When B6P5N (P31m) is calculated with GFN1-xTB (tight binding), the effective mass of electrons is 0.91 m_e. When a two-dimensional crystal of BrLiO4 is calculated with DFT-PBE, the E_vac − E_VBM is 8.25 eV. We ran DFT-PBEsol on a (010)-oriented Mg2O3Zn surface (Immm) (slab thickness = 8.5 Å) and found that its CBM depth below vacuum is 2.55 eV. When NbTa3 (Fm-3m) is calculated with WC, the near-Fermi-level density of states (DOS, window half-width ≈ 0.4 eV) is 1.340 states/eV per atom. We ran PBEsol+U+D3 on AgCu3O2 (R-3m) and found that its bulk modulus K is 99 GPa. When Al3CuIr2Ru2 (I-4m2) is calculated with WC (remark: doubtful: it includes the strain energy of another functional's geometry), the formation enthalpy is -0.53 eV/atom. When a (0001)-oriented D019 AlZr3 surface (slab thickness = 7.5 Å) is calculated with optB86b-vdW, the E_vac − EF is 4.09 eV. When a S_{Cl} center in ClTl (Fm-3m) (1 out of 16) is calculated with DFT-PBEsol (remark: doubtful), the total spin magnetic moment of the cell is 0.245 μ_B and the largest local spin magnetic moment μ_spin is 0.071 μ_B. We ran DFT-PBE on a (100)-oriented Co2Si surface (Pnma) (slab thickness = 4.9 Å) and found that its near-Fermi-level density of states (DOS, window half-width ≈ 0.2 eV) is 1.183 states/eV per atom, its spin polarization P close to the Fermi level is -60.13 % and its largest local spin magnetic moment μ_spin is 1.527 μ_B. We ran DFT-r2SCAN on a (001)-oriented PdSe2 surface (Pa-3) (slab thickness = 15.8 Å) and found that its surface energy per unit area is 0.29 J/m2. When a V_{Ge}^{0} center in Ge2Nb (P3212) (cell size N_atoms = 27) is calculated with DFT-PBE (remark: doubtful: the average over energy may be far from the value at the Fermi level itself, and can even change the other way), the near-Fermi-level density of states (DOS, window half-width ≈ 0.4 eV) is 0.404 states/eV per atom. When the (010) surface of Nb2AsP (Imm2) (5.1 Å film) is calculated with DFT-PBE (remark: doubtful: it includes the strain energy of another functional's geometry), the surface energy per unit area is 2.49 J/m2. We ran PET-OMat-S (machine-learned potential) on a Ga_{Al} center (site 2 of 5) in Al7Cu (P2/m) (1 out of 28) and found that its substitution energy is 0.10 eV. We ran PET-OMAD-S (machine-learned potential) on a (110)-oriented L10 AlTi surface (slab thickness = 6.0 Å) and found that its surface energy per unit area is 1.82 J/m2. We ran DFT (LDA) on the (100) surface of orthorhombic ZnGeN2 (Pna21) (10.8 Å film) and found that its surface energy per unit area is 1.99 J/m2. When CdCuMgO3 (Cm) is calculated with DFT-PBEsol, the average distance from Cu to its 4 nearest neighbors is 1.965 angstrom. When a (110)-oriented rutile O2Ti surface (P42/mnm) (slab thickness = 13.0 Å) is calculated with PBEsol+U, the calculated smallest valence-to-conduction band gap at the same k-point is 2.319 eV. Experiment gives bulk O2Ti (rutile, P42/mnm) a smallest direct gap of 3.2 eV. When F2V (P42/mnm) is calculated with DFT-HSE06, the calculated energy band gap is 3.11 eV. We ran RPBE on a (001)-oriented rocksalt HfN surface (Fm-3m) (slab thickness = 13.6 Å) and found that its calculated energy band gap is 0.00 eV. In experiments on bulk HfN (Fm-3m), the band gap is 0 eV (a metal, no gap). When a (100)-oriented AlGaN2 surface (Pmn21) (slab thickness = 4.7 Å) is calculated with DFT (LDA), the E_vac − E_VBM is 5.76 eV. We ran DFT-r2SCAN on a Sn_{Si}^{0} center in Ge4SiSn3 (Cm) (32-atom supercell, -0.5% in-plane biaxial strain, (11-20)-oriented in the ordered crystal's frame, pure-element reservoirs) (remark: doubtful: it includes the strain energy of another functional's geometry) and found that its E_f is -0.53 eV. We ran PET-OMat-S (machine-learned potential) on a (100)-oriented NiRuSi2 surface (P21) (slab thickness = 9.1 Å) and found that its surface energy per unit area is 2.29 J/m2. We ran DFT-PBE on the (11-20) surface of Cd2MgSeTe2 (P3m1) (4.5 Å film) and found that its surface energy per unit area is 0.20 J/m2. When a (010)-oriented CdMgS4Zn2 surface (Cm) (slab thickness = 3.9 Å) is calculated with DFT-r2SCAN, the calculated smallest valence-to-conduction band gap at the same k-point is 3.453 eV.